First-principles data

Compound & Symmetry & System & Functional & Remark & ¹³C hyperfine tensor eigenvalue with the smallest absolute value [MHz] & Intermediate-magnitude principal value of the ¹³C hyperfine tensor [MHz] & ¹³C hyperfine tensor eigenvalue with the largest absolute value [MHz] & Core contribution to A_iso(¹³C) [MHz] \\
\hline
4H-SiC & P6_3mc, #186 & pair made of a Mg-on-Si substitution and antisite C on the Si sublattice, 4H polytype, charge -1, spin 1/2, on the quasi-cubic site of Si and the quasi-cubic site of Si, about C1 symmetry, nucleus: C with 3 Si at 1.82 to 1.83 Å and 1 Mg at 2.08 Å, 3.42 Å from the atom with the most spin & HSE06 & rough, as it's sensitive to the k-mesh & 2.29 & 2.33 & 11.2 & -2.95 \\